Calculated properties

Within r²SCAN, a neutral Cl vacancy defect in BeCu$_{2}$Cl$_{4}$ (I$\bar{4}$2m) (35 atoms per supercell) is found to have a calculated width of the largest electronic gap close to E$_{F}$ of 2.802 eV and a calculated energy of the lowest unoccupied state relative to the highest occupied state of 0.050 eV.

Ni substituting for Fe (site 3 of 5) in Fe$_{14}$AlSi (P4/mmm) (1 out of 28) was studied in r²SCAN, where its lattice parameter a equals 5.774 Å, its c equals 5.628 Å, its average nearest-neighbor distance at the 8-coordinate dopant site equals 2.480 Å and its ΔV$_{atom}$/V$_{atom}$ equals 0.126 %.

Within r²SCAN, TaNb2Si2 (P4/mbm) is found to have a lattice parameter a of 6.709 Å and a c of 3.503 Å.

Within r²SCAN, YIn$_{3}$Ir$_{4}$O$_{14}$ (R$\bar{3}$m) (remark: doubtful) is found to have an average volume per atom of 11.5 Å³ per atom.

Within rVV10, a (100) slab of Cs$_{4}$PtO$_{4}$ (I4/m) (film thickness 8.5 Å) is found to have a calculated energy band gap of 0.00 eV.

HfNi6Ge6 (P6/mmm) was studied in r²SCAN, where its electronic density of states near the Fermi level (within about 0.4 eV) equals 0.550 states/eV per atom.

Within r²SCAN, BaPdSiGe2(100) surface (I4mm, No. 107) (film thickness 4.5 Å) is found to have an electronic density of states near the Fermi level (within about 0.2 eV) of 0.569 states/eV per atom.

Ta$_{2}$W$_{2}$Mo$_{3}$P$_{7}$ (P3m1) was studied in HSE (remark: doubtful), where its electronic density of states near the Fermi level (within about 0.4 eV) equals 0.276 states/eV per atom.

O substituting for N in W$_{3}$Ni$_{2}$N (P4$_{1}$32) (1 out of 4) was studied in r²SCAN, where its ΔE$_{sub}$ equals -0.35 eV.

The (001) surface of LiYF4 (I41/a) (5.3 Å film) was studied in GW (G0W0@r2SCAN) (remark: doubtful), where its calculated energy band gap equals 11.37 eV. When bulk LiYF4 (scheelite, I41/a) is measured, the band gap is 10.3 eV (single crystal).

Within r2SCAN+SOC, a (110) slab of Zr$_{4}$TiN$_{5}$ (I4/m) (film thickness 5.0 Å) is found to have a calculated energy band gap of 0.00 eV.

Within GGA-PBEsol, Sr$_{4}$HfCoO$_{8}$ (Cmmm) is found to have an electronic density of states near the Fermi level (within about 0.4 eV) of 0.306 states/eV per atom, a spin polarization ratio near the Fermi energy of -79.74 % and a maximum local spin moment of 0.727 Bohr magnetons.

A neutral Bi vacancy defect in Pd$_{5}$BiSe (P4/mmm) (relative to the pure elements, supercell of 28 atoms) was studied in GGA-PBEsol, where its defect formation energy equals 2.33 eV.

The (001) surface of PuB12 (Fm-3m) (11.1 Å film) was studied in r²SCAN (remark: doubtful: it includes the strain energy of another functional's geometry), where its surface energy γ equals 4.03 J/m^2.

Within HSE06+D3, a sheet of BiIn2Sb3Te9 (Cm) (2 layers) is found to have an average nearest-neighbor distance of 2.964 Å, a vertical height h between the lowest and highest atoms of 17.67 Å and an average layer-to-layer distance of 10.32 Å.

Neutral antisite Mo on the W sublattice in WMoRh$_{2}$ (I4/mmm) (32 atoms per supercell) was studied in HSE, where its electronic density of states near the Fermi level (within about 0.4 eV) equals 0.422 states/eV per atom.

A (001) slab of ZrIr$_{4}$Sn$_{6}$ (I$\bar{4}$2m) (film thickness 4.8 Å) was studied in r²SCAN, where its surface energy γ equals 1.21 J/m^2.

Within SG4, a neutral W-on-Nb antisite in NbWS4 (P1) (36-atom cell, from the pure elements) (remark: doubtful: it includes the strain energy of another functional's geometry) is found to have a defect formation energy of 0.70 eV.

Within HSE06+D3, BiPS (P1) (remark: doubtful: the cells may differ in a second way, such as a distortion that only some of them made, so their differences needn't come from the stated change) is found to have a calculated energy band gap of 0.88 eV.

A (110) slab of Ti$_{2}$TaNbC$_{4}$ (P4mm) (film thickness 6.6 Å) was studied in HSE, where its electronic density of states near the Fermi level (within about 0.2 eV) equals 0.213 states/eV per atom.

Within SCAN+rVV10, Tl substituting for Zn in ZnN6 (C2) (1 in 4) (remark: doubtful: it includes the strain energy of another functional's geometry) is found to have a ΔE$_{sub}$ of 2.61 eV.

Within HSE, a (001) slab of Ir$_{2}$O$_{2}$F$_{3}$ (C2/c) (film thickness 8.1 Å) is found to have an electronic density of states near the Fermi level (within about 0.2 eV) of 0.164 states/eV per atom.

Within HSE, Sn$_{2}$Si$_{5}$C$_{4}$Ge$_{3}$ (Cm) is found to have an E$_{f}$ of 0.39 eV per atom.

Within GGA-PBEsol, Pd$_{3}$Sn$_{2}$S$_{2}$ (I2$_{1}$3) is found to have an electronic density of states near the Fermi level (within about 0.4 eV) of 0.371 states/eV per atom.

A nanosheet of Bi$_{2}$Se$_{2}$Te (R3m) (1-layer-thick film) was studied in rVV10, where its E$_{f}$ equals -0.25 eV per atom.

A (001) slab of Ti$_{5}$In$_{6}$ (Immm) (film thickness 13.2 Å) was studied in HSE, where its electronic density of states near the Fermi level (within about 0.2 eV) equals 0.552 states/eV per atom.

Within r²SCAN, a (11$\bar{2}$0) slab of rubidium calcium chloride (RbCaCl$_{3}$) (R3c) (film thickness 15.1 Å) is found to have an EA of 1.84 eV.

Within HSE, Hf6CoP2 (P31m) is found to have an electronic density of states near the Fermi level (within about 0.4 eV) of 0.452 states/eV per atom.

Within r²SCAN, a (010) slab of sodium carbide (NaC) (Immm) (film thickness 8.1 Å) is found to have an ionization potential of 5.35 eV.

Au2GaSn2 (Cmc21) was studied in r²SCAN, where its lattice parameter a equals 4.296 Å, its b lattice parameter equals 13.06 Å, its c equals 8.577 Å, its crystal density equals 9.675 g/cm3, its average nearest-neighbor distance equals 2.684 Å and its shortest interatomic distance equals 2.624 Å.

TiPd$_{2}$Zn$_{3}$ (P4mm) was studied in GGA-PBEsol, where its total magnetic moment per atom equals 0.08 μ_B/atom.

Zn substituting for vanadium in A15 V$_{3}$Pd (1 out of 24) was studied in r²SCAN, where its lattice parameter a equals 4.781 Å, its average nearest-neighbor distance at the 14-coordinate dopant site equals 2.788 Å and its ΔV$_{atom}$/V$_{atom}$ equals -0.005 %.